{"compound": "CoNiSi4", "space_group": "P4/mmm", "method": "r2SCAN", "color coordinate L*": 66, "redness (a*)": -2, "yellowness (b*)": -8, "C* value in CIELAB color space": 9}
{"compound": "ScCu8", "space_group": "I4/mmm", "method": "r2SCAN", "color coordinate L*": 78, "redness (a*)": 9, "yellowness (b*)": 6, "C* value in CIELAB color space": 11}
{"compound": "Au3In2Ge", "space_group": "Cmc2_1", "method": "r2SCAN", "color coordinate L*": 92, "redness (a*)": 0.00, "yellowness (b*)": 0.00, "C* value in CIELAB color space": 0.00}
{"compound": "Y2Mg3In4", "space_group": "Cmce", "method": "r2SCAN", "color coordinate L*": 82, "redness (a*)": 0.00, "yellowness (b*)": 1, "C* value in CIELAB color space": 1}
{"compound": "Mg6IrCu5", "space_group": "Cmmm", "method": "r2SCAN", "color coordinate L*": 89, "redness (a*)": 0.00, "yellowness (b*)": 4, "C* value in CIELAB color space": 4}
{"compound": "TaNb6Mo5", "space_group": "Cmmm", "method": "r2SCAN", "color coordinate L*": 80, "redness (a*)": 1, "yellowness (b*)": -1, "C* value in CIELAB color space": 2}
{"compound": "Y4Ru2Au", "space_group": "R-3m", "method": "r2SCAN", "color coordinate L*": 79, "redness (a*)": 2, "yellowness (b*)": 6, "C* value in CIELAB color space": 6}
{"compound": "CaAu4Ga2", "space_group": "I4/mmm", "method": "r2SCAN", "color coordinate L*": 89, "redness (a*)": -2, "yellowness (b*)": 6, "C* value in CIELAB color space": 6}
{"compound": "MgIrBi", "space_group": "F-43m", "method": "r2SCAN", "color coordinate L*": 77, "redness (a*)": -1, "yellowness (b*)": 6, "C* value in CIELAB color space": 6}
{"compound": "V4Mo", "space_group": "R-3m", "method": "r2SCAN", "color coordinate L*": 80, "redness (a*)": -1, "yellowness (b*)": 3, "C* value in CIELAB color space": 3}
{"compound": "Sc2Bi", "space_group": "P4/nmm", "method": "r2SCAN", "color coordinate L*": 67, "redness (a*)": 3, "yellowness (b*)": -2, "C* value in CIELAB color space": 4}
{"compound": "Au8InAl2", "space_group": "C2/m", "method": "r2SCAN", "color coordinate L*": 87, "redness (a*)": 1, "yellowness (b*)": 5, "C* value in CIELAB color space": 5}
{"compound": "LaMg3Ni", "space_group": "P2_1/m", "method": "r2SCAN", "color coordinate L*": 83, "redness (a*)": 1, "yellowness (b*)": 1, "C* value in CIELAB color space": 1}
{"compound": "Sc5ZrIr6", "space_group": "Immm", "method": "r2SCAN", "color coordinate L*": 74, "redness (a*)": 7, "yellowness (b*)": 16, "C* value in CIELAB color space": 18}
{"compound": "Ba2Pd4GeAs3", "space_group": "P-4m2", "method": "r2SCAN", "color coordinate L*": 77, "redness (a*)": 1, "yellowness (b*)": 36, "C* value in CIELAB color space": 36}
{"compound": "Sr3Pd2Sb3", "space_group": "Cmcm", "method": "r²SCAN+rVV10", "color coordinate L*": 69, "redness (a*)": 5, "yellowness (b*)": 1, "C* value in CIELAB color space": 5}
{"compound": "MgPtCu4", "space_group": "F-43m", "method": "r2SCAN", "color coordinate L*": 83, "redness (a*)": -1, "yellowness (b*)": 0.00, "C* value in CIELAB color space": 1}
{"compound": "Ba2Pd5Ag5", "space_group": "Pmmm", "method": "r2SCAN", "color coordinate L*": 79, "redness (a*)": 2, "yellowness (b*)": 2, "C* value in CIELAB color space": 3}
{"compound": "TiMo8", "space_group": "I4/mmm", "method": "r2SCAN", "color coordinate L*": 81, "redness (a*)": -2, "yellowness (b*)": 1, "C* value in CIELAB color space": 2}
{"compound": "ScAuSi", "space_group": "Pnma", "method": "r2SCAN", "color coordinate L*": 77, "redness (a*)": 3, "yellowness (b*)": 2, "C* value in CIELAB color space": 3}
{"compound": "Pd4B", "space_group": "C2/c", "method": "r2SCAN", "color coordinate L*": 81, "redness (a*)": 0.00, "yellowness (b*)": 7, "C* value in CIELAB color space": 7}
{"compound": "ZrTa2NbB4", "space_group": "Pmm2", "method": "r2SCAN", "color coordinate L*": 75, "redness (a*)": 2, "yellowness (b*)": 3, "C* value in CIELAB color space": 4}
{"compound": "Sc3MgPd12", "space_group": "P4/mmm", "method": "r2SCAN", "color coordinate L*": 81, "redness (a*)": -4, "yellowness (b*)": -9, "C* value in CIELAB color space": 10}
{"compound": "SrAg2Au3", "space_group": "P6/mmm", "method": "r2SCAN", "color coordinate L*": 88, "redness (a*)": -4, "yellowness (b*)": 27, "C* value in CIELAB color space": 27}
{"compound": "ScHf4P5", "space_group": "R-3m", "method": "r2SCAN", "color coordinate L*": 66, "redness (a*)": 2, "yellowness (b*)": 0.00, "C* value in CIELAB color space": 2}
{"compound": "YPTe", "space_group": "Pnma", "method": "r2SCAN", "color coordinate L*": 71, "redness (a*)": 0.00, "yellowness (b*)": -2, "C* value in CIELAB color space": 2}
{"compound": "Fe2Si (diiron silicide)", "space_group": "Cmcm", "method": "r2SCAN", "color coordinate L*": 76, "redness (a*)": 1, "yellowness (b*)": 2, "C* value in CIELAB color space": 2}
{"compound": "CaNbAl11", "space_group": "C2/m", "method": "r2SCAN", "color coordinate L*": 87, "redness (a*)": 0.00, "yellowness (b*)": 1, "C* value in CIELAB color space": 1}
{"compound": "BaOsGa3", "space_group": "Pm-3m", "method": "r2SCAN", "color coordinate L*": 69, "redness (a*)": -1, "yellowness (b*)": -4, "C* value in CIELAB color space": 4}
{"compound": "AgZnAl", "space_group": "Imm2", "method": "r2SCAN", "color coordinate L*": 90, "redness (a*)": -1, "yellowness (b*)": 4, "C* value in CIELAB color space": 4}
{"compound": "Ta6NbW", "space_group": "Cmmm", "method": "r2SCAN", "color coordinate L*": 72, "redness (a*)": 3, "yellowness (b*)": -3, "C* value in CIELAB color space": 5}
{"compound": "CoRuP4", "space_group": "P2/m", "method": "r2SCAN", "color coordinate L*": 72, "redness (a*)": 0.00, "yellowness (b*)": -2, "C* value in CIELAB color space": 2}